formula & space group & system & method & remark & energy per atom referenced to the P63mc atomic arrangement [meV per atom] \\
\hline
TiHfAsSb & P3m1, #156 & ordered P3m1 structure with 38% unlike-atom pairs & rev-vdW-DF2 & doubtful: it includes the strain energy of another functional's geometry & -111.7 \\